DFT results

HSE gives ilmenite-type VCuO3 (R-3) a computed direct gap Eg^dir of 1.48 eV.

HSE gives ZnNa2SiSe3S (P-4m2) a computed direct gap Eg^dir of 3.20 eV.